DFT results

Task: estimate the PBEsol result for neutral Fe on the Al site (FeAl) in Fe5Al3 (space group #229) (supercell size: 32 atoms, chemical potential limit: Al-rich).
Answer: ΔE_f 1.37 eV

Q: What does HSE06 give for neutral La on the Pd site (LaPd) in LaPdZnGe2 (space group #119) (pure-element reservoirs, 25-atom supercell) (remark: doubtful: it includes the strain energy of another functional's geometry)?
A: The ΔE_f is 3.68 eV.

Q: What does r²SCAN give for a neutral Ni-site vacancy (VNi) in CaNi4Al8 (space group #12) (pure-element reservoirs, 26-atom supercell)?
A: The ΔE_f is 2.30 eV.

Task: estimate the MACE-MPA-0 (machine-learned potential) result for neutral Mg on the Ag site (MgAg) in BaMgAgGa (space group #160) (pure-element reservoirs, 32-atom supercell).
Answer: ΔE_f 0.46 eV

Task: estimate the MACE-MPA-0 (machine-learned potential) result for neutral Ga on the P site (GaP) in Ga7P2As5 (space group #119) (pure-element reservoirs, 28-atom supercell).
Answer: ΔE_f 1.42 eV

Q: What does N12 give for a neutral O-site vacancy (VO) (4-fold site) in CaFeGaO4 (space group #63) (pure-element reservoirs, 28-atom supercell) (remark: doubtful: it includes the strain energy of another functional's geometry)?
A: The ΔE_f is 3.90 eV.

Task: estimate the PBEsol result for a neutral F interstitial (F_i) in SrTiF5 (space group #15) (pure-element reservoirs, 28-atom supercell).
Answer: ΔE_f -4.10 eV

Task: estimate the BEEF-vdW result for a neutral O-site vacancy (VO) (site 1 of 4) in sigma-nickel pyrophosphate (pure-element reservoirs, 44-atom supercell) (remark: not the ground state; doubtful: it includes the strain energy of another functional's geometry).
Answer: ΔE_f 3.43 eV

Q: What does LAK give for the neutral N interstitial (N_i) in ordered Sr0.75Ca0.25Al2 (space group #156) (pure-element reservoirs, 36-atom supercell) (remark: doubtful: it includes the strain energy of another functional's geometry)?
A: The ΔE_f is -0.81 eV.

Task: estimate the r²SCAN result for the neutral O interstitial (O_i) in Ca8Y (space group #139) (supercell size: 27 atoms, chemical potential limit: Ca-rich).
Answer: ΔE_f -5.72 eV

Q: What does N12 give for a neutral Ba vacancy in LiBaOH (space group P4/nmm) (32-atom cell, from the pure elements) (remark: doubtful: it includes the strain energy of another functional's geometry)?
A: The ΔE_f is 6.34 eV.

Q: What does MACE-MPA-0 (machine-learned potential) give for a neutral Mo-on-Ti antisite in Ti2MoBi (space group P4/mmm) (32-atom cell, from the pure elements)?
A: The ΔE_f is 0.81 eV.

Q: What does HSE06 give for a neutral Ge-site vacancy (VGe) (site 1 of 2) in dinickel germanide (space group #189) (supercell size: 27 atoms, chemical potential limit: Ge-rich) (remark: doubtful: it includes the strain energy of another functional's geometry)?
A: The ΔE_f is 3.24 eV.

Q: What does r²SCAN give for neutral Ir on the Ru site (IrRu) in Mo5RuIrAl (space group #25) (pure-element reservoirs, 32-atom supercell)?
A: The ΔE_f is -0.13 eV.

Task: estimate the AM05 result for neutral Nb on the Pd site (NbPd) (site 3 of 4) in YNb2Pd9 (space group #123) (pure-element reservoirs, 24-atom supercell) (remark: doubtful: it includes the strain energy of another functional's geometry).
Answer: ΔE_f -0.04 eV

Q: What does PBEsol give for a neutral Zn-site vacancy (VZn) (site 2 of 2) in BeHg3Zn2Te6 (space group #8) (pure-element reservoirs, 36-atom supercell)?
A: The ΔE_f is 1.65 eV.